optB88-vdW//rev-vdW-DF2 gives W(CH3)5(ads) → W(CH3)4(ads) + CH3(ads) on Si-terminated t-WSi2(112) (remark: this method puts whole depositions too far uphill) a reaction energy relative to isolated adsorbed species, without coadsorbate interactions of -2.19 eV.

HSE06 ΔSCF on r²SCAN+rVV10 geometries predicts that an In atom (in C2H6In; bonded to 2 C, and to 2 F of the surface) of reacted InMe3 (split into C2H6In (on F) and CH3 (on Al)) on F/a-Al2O3 at 7.2 F atoms nm⁻² (coverage 0.90 per nm²) (remark: its lab check passed, but had no case like this; one small patch, and a learned potential made the glass; the surface is metastable, as it has a lower form; its calibration, in a metal, may not carry over; other products may be lower) has an In 3d5/2 core-electron binding energy (CEBE) from the adsorbate-free substrate's vacuum level on a scale anchored to one measured line of 452.45 eV.

r²SCAN ΔSCF on r²SCAN+rVV10 geometries predicts that a C atom (bonded to H and 2 C) of intact adsorbed Pt(MeCp)Me3 on bare (110)-oriented molybdenum surface (coverage 0.89 per nm²) (remark: not checked against measurements; partly dissociated, with a bond stretched by over 18%) has a core-level C 1s binding-energy shift (relative to C bonded to H, 2 C and Pt in gaseous Pt(MeCp)Me3, 1.43, 1.43 and 2.33 Å from its heavy neighbours, after adding the adsorbate-free surface's work function) of -1.61 eV, an initial-state part of the C 1s shift (relative to C bonded to H, 2 C and Pt in gaseous Pt(MeCp)Me3, 1.43, 1.43 and 2.33 Å from its heavy neighbours, after adding the adsorbate-free surface's work function) of 0.58 eV and a final-state (screening) part of the C 1s shift (relative to C bonded to H, 2 C and Pt in gaseous Pt(MeCp)Me3, 1.43, 1.43 and 2.33 Å from its heavy neighbours, after adding the adsorbate-free surface's work function) of -2.19 eV.

HISS + transition-state theory with a kT/h prefactor gives a vacant N site near the interface of SiO2 on both polar faces of GaN (1.3 Å into the GaN from interface 1, the Ga face, (0001), of GaN against SiO2, total charge +2, reaction: H in the N vacancy → the vacancy + H on a nearby anion) (remark: one path at one site in one model; not checked against measurements) a decadic logarithm of the forward rate constant in 1/s, corrected for zero-point energy, at 125 °C of -5.3, a decadic logarithm of the forward rate constant in 1/s, corrected for zero-point energy, at 400 °C of 2.4, a log10 k_−1 (k_−1 in s⁻¹, reverse step, ZPE-corrected) at 125 °C of -8.6 and a log10 k_−1 (k_−1 in s⁻¹, reverse step, ZPE-corrected) at 400 °C of 0.4.

HSE06 predicts that amorphous In-Ga-O (In:Ga = 1:1) containing one interstitial H2 molecule (Fermi level at the conduction band minimum, against H2 gas) (remark: a learned potential made the glass; not checked against measurements) has a standard deviation of the formation energy of intact H2 over void-adjacent sites in charge state 0 of 0.18 eV.

r²SCAN gives the Ta_Y defect in Al3N4Y (Cm, monoclinic) (an ordered alloy) (remark: this charge state isn't settled) a r_min(Ta–N), charge state q = +2 of 1.90 angstrom, an off-centre displacement of the Ta atom at charge +2 of 0.02 angstrom, a r_min(Ta–N), charge state q = +1 of 1.96 angstrom, an off-centre displacement of the Ta atom at charge +1 of 0.16 angstrom, a r_min(Ta–N), charge state q = 0 of 1.94 angstrom and an off-centre displacement of the Ta atom at charge 0 of 0.28 angstrom.

RPBE predicts that S at the Σ5 (310)[001] symmetric tilt grain boundary in fcc Cu (one solute atom per 0.81 nm²) (remark: only its sign in r2SCAN was checked against measurements) has a solute-induced change in the work of separation per solute atom in the Rice-Wang model, lowest-energy site on either fracture surface (negative = embrittling) of -1.55 eV.

harmonic transition-state theory on RPBE//rev-vdW-DF2 predicts that the reaction Nb(Cp)* + H* → Nb* + CpH* on Si-terminated NbSi2(10-12) (remark: the surface itself rearranges; the saddle has no imaginary mode on a rigid slab; the saddle is only one stage's, and another may be higher; the barrier may be too low, as DFT didn't follow the whole path; DFT didn't follow the whole path) has a log₁₀(k_−1/s⁻¹), reverse step, per site with θ = 1 for each reacting adsorbate, T = 300 °C of -1.4.

rev-vdW-DF2//r²SCAN+rVV10 gives the reaction H(g) + Br* → HBr(g) (abstraction by a radical) at a surface Ge atom on Br-covered Ge(111) (1.25 nm² cell) (remark: not checked against measurements) an E_ads of the unreacted molecule (negative = bound) of -0.08 eV, a reaction energy from separated reactants to separated products of -0.99 eV, a reaction energy excluding product desorption (separated reactants to adsorbed products) of -1.35 eV and an energy required to desorb the gaseous product of 0.36 eV.

ωB97M-V//ωB97X-D3(BJ) predicts that the gas-phase dissociation CF3CF=CH2⁻ → CF3⁻ + CH2=CF (parent molecule: 2,3,3,3-tetrafluoropropene) (remark: not checked against measurements; the ion is at best metastable) has a D(0 K) of 2.42 eV.

r²SCAN on r²SCAN+rVV10 geometries predicts that reacted 3-hexyne (turned into C6H11 (with H from the slab, on H and Ru)) on H_fcc/Ru(0001) at θ_H = 1 (coverage 0.99 per nm²) (remark: other products may be lower) has a work function after adsorption of 4.40 eV.

ωB97M-V//PBE0-D3(BJ) gives the gas-phase reaction SbH2(NEtMe) → SbH3 + MeN=CHMe (remark: not checked against measurements) a ΔH_rxn at 298 K of 51.0 kJ/mol, a free energy change ΔG for the reaction at 298 K, 1 bar of 5 kJ/mol, a free energy change ΔG for the reaction at 500 K, 1 bar of -27 kJ/mol and a free energy change ΔG for the reaction at 700 K, 1 bar of -58 kJ/mol.

PW6B95-D3(BJ)//ωB97X-D3(BJ) gives the product complex of the gas-phase ligand exchange Al(CH3)2Cl + Al(C2H5)3 → Al(C2H5)(CH3)Cl + Al(C2H5)2(CH3) (singlet) (remark: not checked against measurements) an enthalpy at 298 K with respect to the infinitely separated reactants of -111.6 kJ/mol.

PBE0-D3(BJ)//ωB97X-D3(BJ) predicts that the oxo-transfer reaction CrO2Cl2 + CO → CrOCl2 + CO2 in the gas phase (remark: the same calculation in ωB97M-V missed its lab check on transition metals' reaction enthalpies) has a Δ_rH(298 K) of -226.8 kJ/mol.

r²SCAN gives an O atom (bonded to 3 In; 3.15 Å from the defect) at interstitial H (charge -1; as a hydroxyl; nearest metals Ga at 2.4 Å, In at 2.7 Å, In at 2.8 Å, In at 2.8 Å and In at 3.2 Å) in amorphous In-Ga-O with In:Ga = 2:1 (remark: such values missed their lab check; a learned potential made the glass; it may ionize in a larger cell; metals trap two of the electrons, and in HSE06 such forms are almost never as stable as charge +1) an oxygen-17 quadrupolar coupling C_Q of 4.70 MHz and an asymmetry parameter η of the electric field gradient tensor of 0.13.

r²SCAN+rVV10 predicts that a Ru atom (in C7H9Ru; bonded to 5 C, and to 2 N of the surface) of the adsorbed product of the step N-H* + Ru(EtCp)2 → N-Ru(EtCp)* + EtCpH on β-Si3N4(0001) with 6.0 NH2 and 6.0 NH per nm² (coverage 0.67 per nm²) (remark: the product may have lower forms) has a d_min(Ru–C) of 2.09 angstrom, a maximum bond distance r_max(Ru–C) of 2.21 angstrom, a shortest adsorbate–surface Ru–N distance of 1.94 angstrom, a longest adsorbate–surface Ru–N bond of 2.51 angstrom and a vertical offset Δz from the highest non-H atom of the pre-adsorption surface of 1.3 angstrom.